{"formula": "CaMn₄Ge₆", "sg": "No. 121", "case": "(0 0 1) surface, 13.1 Å film", "xc": "vdW-DF-C09", "magnetic moment per atom [Bohr magnetons per atom]": 0.7}
{"formula": "Ca₂Ir₃Si", "sg": "No. 166", "case": "neutral hydrogen at an interstitial site, 24-atom cell", "xc": "GGA-PBEsol", "mean density of states in a window of roughly ±0.4 eV centred on EF [states/eV per atom]": 0.609}
{"formula": "In₄Bi", "sg": "No. 12", "xc": "GGA-PBEsol", "atomic volume [Å3/atom]": 27}
{"formula": "NbNiAs", "sg": "Pnma", "case": "(100) surface, 9.4 Å film", "xc": "PBEsol+DMFT", "largest screened d-shell local moment in the paramagnetic phase [μ_B]": 0.176, "largest unscreened (instantaneous) d-shell local moment [μ_B]": 1.793, "quasiparticle mass enhancement 1/Z": 1.226}
{"formula": "Ge₈S₃Se₃Te₂", "sg": "No. 8", "case": "two-dimensional (2D) nanosheet, 2 layers", "xc": "MS1", "remark": "doubtful", "E_vac − E_CBM [eV]": 3.5}
{"formula": "CoNiAs", "sg": "No. 62", "case": "(0 1 0) surface, 7.0 Å film", "xc": "GGA-PBEsol", "work function Φ [eV]": 4.7}
{"formula": "Ba₄SbTe₂Br", "sg": "No. 139", "case": "neutral tellurium on the antimony site, 40-atom cell, from the pure elements", "xc": "r2SCAN+SOC", "remark": "doubtful", "formation energy E_f [eV]": -1.1}
{"formula": "HfTiCu", "sg": "No. 123", "case": "(1 1 0) surface, 8.6 Å film", "xc": "HSE", "mean density of states in a window of roughly ±0.2 eV centred on EF [states/eV per atom]": 0.766}
{"formula": "SrMgPd", "sg": "No. 62", "case": "(1 0 0) surface, 15.0 Å film", "xc": "HSE", "calculated VBM–CBM gap [eV]": 0.0}
{"formula": "Ru5Sn7", "sg": "I4mm", "xc": "GGA-PBEsol", "Hill-averaged shear modulus GH [GPa]": 56.40, "Hill-averaged Young's modulus [GPa]": 149.9, "elastic tensor component C11 [GPa]": 233.6, "elastic tensor component C12 [GPa]": 115.8, "elastic tensor component C13 [GPa]": 108.3, "elastic tensor component C33 [GPa]": 191.0}
{"formula": "ZnTe", "sg": "P-3m1", "xc": "revM06", "calculated largest spacing between adjacent energy levels near the Fermi level [eV]": 3.492, "calculated electronic gap between occupied and empty levels [eV]": 3.492, "experiment": "ZnTe (cubic, F-43m): band gap = 2.26 eV (300 K)"}
{"formula": "Pd7Te", "sg": "Fm-3m", "xc": "SG4", "mean density of states in a window of roughly ±0.4 eV centred on EF [states/eV per atom]": 1.205}
{"formula": "In₈GaSn₆", "sg": "No. 148", "case": "(0001) surface, 12.7 Å film", "xc": "GGA-PBEsol", "surface energy σ [J/m²]": 0.4}
{"formula": "Ba₂SrMgO", "sg": "No. 123", "xc": "GGA-PBEsol", "mean density of states in a window of roughly ±0.4 eV centred on EF [states/eV per atom]": 0.795}
{"formula": "Al₂BP₂As", "sg": "No. 156", "case": "(112̄0) surface, 7.4 Å film", "xc": "r²SCAN", "calculated VBM–CBM gap [eV]": 1.2}
{"formula": "CoAu2Zn5", "sg": "I4/mmm", "case": "(100) surface, 9.8 Å film", "xc": "HSEsol", "remark": "doubtful", "work function Φ [eV]": 4.5}